| Crystal | Space group | Theory | Remark | Result |
|---|---|---|---|---|
| Mn3Li2O7 | P-1 | r2SCAN+U | - | volume magnetization μ0M 0.89 T |
| WSm6O12 | R-3 | hybrid DFT (HSE06) | 4f levels left out | computed lowest direct bandgap 4.46 eV; computed SOC-corrected band gap 4.28 eV; computed SOC-corrected minimum direct gap 4.33 eV |
| CdSnP14 | Pnma | hybrid DFT (HSE06) | - | computed SOC-corrected band gap 2.02 eV |
| YBa2O4 | I4/mmm | DFT (r2SCAN) | - | 400–700 nm absorption cross section per volume of a sphere in water in the small-particle limit 11 μm²/μm³; 700–1350 nm absorption cross section per volume of a sphere in water in the small-particle limit 7.6 μm²/μm³ |
| Al2InMg8 | Imm2 | DFT (r2SCAN) | - | plasma frequency ωp 5.73 eV; Fermi velocity vF (rms) 8.66 ×10⁵ m/s; figure of merit ρ0λ 13.7 ×10⁻¹⁶ Ω m²; smallest intraband plasma frequency 5.56 eV; ħω_p (max) 5.85 eV; resistivity–mean free path product along the best axis 13.0 ×10⁻¹⁶ Ω m² |
| YI3 | R-3 | r2SCAN+rVV10 | - | average QTAIM atomic volume of Y 15.8 Å³; average QTAIM atomic volume of I 50.5 Å³ |
| CuCaSrGe2Si | Fmmm | DFT (r2SCAN) | - | electron occupation of the 3d subshell per copper atom 9.8; EF-referenced center of mass of the occupied Cu 3d partial DOS -3.43 eV; electron occupation of the 4s subshell per germanium atom 1.5; EF-referenced center of mass of the occupied Ge 4s partial DOS -8.86 eV; electron occupation of the 4p subshell per germanium atom 3.5; EF-referenced center of mass of the occupied Ge 4p partial DOS -2.75 eV |
| C5H4CaN2O5 | P2_1/c | r2SCAN+rVV10 | - | ΔE(VB1–VB2) 0.00 eV |